First-principles data

r²SCAN gives Pa2V3Os (R-3m) (remark: the magnetic order is undecided) a magnetization M of 0.0 Bohr magnetons per atom.